Simulation summary

r²SCAN predicts that the 18 In atoms in amorphous In-Ga-Zn oxide (In:Ga:Zn = 1:1:2) (defect-free, quenched sample 6) (remark: not checked against measurements; a learned potential made the glass) has a standard deviation over atoms of the initial-state In 1s shift of 0.30 eV, a lowest initial-state In 1s binding-energy shift (relative to their mean) of -0.52 eV and a highest initial-state In 1s binding-energy shift (relative to their mean) of 0.56 eV. r²SCAN predicts that the 12 In atoms in amorphous In-Zn oxide (In:Zn = 1:5) (defect-free, quenched sample 2) (remark: not checked against measurements; a learned potential made the glass) has a standard deviation over atoms of the initial-state In 1s shift of 0.41 eV, a lowest initial-state In 1s binding-energy shift (relative to their mean) of -0.76 eV and a highest initial-state In 1s binding-energy shift (relative to their mean) of 0.59 eV. r²SCAN gives the 42 In atoms in amorphous In-Ga-Zn oxide (In:Ga:Zn = 3:1:1) (defect-free, quenched sample 2) (remark: not checked against measurements; a learned potential made the glass) a standard deviation over atoms of the initial-state In 1s shift of 0.28 eV, a lowest initial-state In 1s binding-energy shift (relative to their mean) of -0.73 eV and a highest initial-state In 1s binding-energy shift (relative to their mean) of 0.79 eV. r²SCAN predicts that the 24 In atoms in amorphous InGaZnO4 (cooled at 3 K/ps) (defect-free, quenched sample 3) (remark: not checked against measurements; a learned potential made the glass) has a standard deviation over atoms of the initial-state In 1s shift of 0.28 eV, a lowest initial-state In 1s binding-energy shift (relative to their mean) of -0.48 eV and a highest initial-state In 1s binding-energy shift (relative to their mean) of 0.55 eV. r²SCAN predicts that the 48 In atoms in amorphous InZnO_x (In/Zn = 2/1) (pristine, quenched model 2) (remark: not checked against measurements; a learned potential made the glass) has a standard deviation over atoms of the initial-state In 1s shift of 0.20 eV, a lowest initial-state In 1s binding-energy shift (relative to their mean) of -0.45 eV and a highest initial-state In 1s binding-energy shift (relative to their mean) of 0.49 eV. r²SCAN predicts that the 28 In atoms in amorphous In-Ga-Zn-O (In:Ga:Zn = 2:1:2) (pristine, quenched model 2) (remark: not checked against measurements; a learned potential made the glass) has a standard deviation over atoms of the initial-state In 1s shift of 0.29 eV, a lowest initial-state In 1s binding-energy shift (relative to their mean) of -0.60 eV and a highest initial-state In 1s binding-energy shift (relative to their mean) of 0.51 eV. r²SCAN gives the 36 In atoms in amorphous In-Ga-Zn-O (In:Ga:Zn = 3:1:2) (pristine, quenched model 2) (remark: not checked against measurements; a learned potential made the glass) a standard deviation over atoms of the initial-state In 1s shift of 0.32 eV, a lowest initial-state In 1s binding-energy shift (relative to their mean) of -0.49 eV and a highest initial-state In 1s binding-energy shift (relative to their mean) of 0.88 eV. r²SCAN gives the 60 In atoms in amorphous In-Ga-Zn oxide (In:Ga:Zn = 10:1:1) (defect-free, quenched sample 4) (remark: not checked against measurements; a learned potential made the glass) a standard deviation over atoms of the initial-state In 1s shift of 0.22 eV, a lowest initial-state In 1s binding-energy shift (relative to their mean) of -0.48 eV and a highest initial-state In 1s binding-energy shift (relative to their mean) of 0.55 eV. r²SCAN gives the 12 In atoms in amorphous InGaO_x (In/Ga = 1/5) (pristine, quenched model 1) (remark: not checked against measurements; a learned potential made the glass) a standard deviation over atoms of the initial-state In 1s shift of 0.32 eV, a lowest initial-state In 1s binding-energy shift (relative to their mean) of -0.58 eV and a highest initial-state In 1s binding-energy shift (relative to their mean) of 0.42 eV. r²SCAN predicts that the 48 In atoms in amorphous In-Ga-Zn oxide (In:Ga:Zn = 4:1:1) (defect-free, quenched sample 3) (remark: not checked against measurements; a learned potential made the glass) has a standard deviation over atoms of the initial-state In 1s shift of 0.24 eV, a lowest initial-state In 1s binding-energy shift (relative to their mean) of -0.52 eV and a highest initial-state In 1s binding-energy shift (relative to their mean) of 0.55 eV. r²SCAN predicts that the 40 In atoms in amorphous In-Ga-Zn-O (In:Ga:Zn = 5:1:3) (pristine, quenched model 4) (remark: not checked against measurements; a learned potential made the glass) has a standard deviation over atoms of the initial-state In 1s shift of 0.23 eV, a lowest initial-state In 1s binding-energy shift (relative to their mean) of -0.47 eV and a highest initial-state In 1s binding-energy shift (relative to their mean) of 0.41 eV. r²SCAN predicts that the 36 In atoms in amorphous InGaO_x (In/Ga = 1/1) (pristine, quenched model 4) (remark: not checked against measurements; a learned potential made the glass) has a standard deviation over atoms of the initial-state In 1s shift of 0.30 eV, a lowest initial-state In 1s binding-energy shift (relative to their mean) of -0.50 eV and a highest initial-state In 1s binding-energy shift (relative to their mean) of 0.56 eV.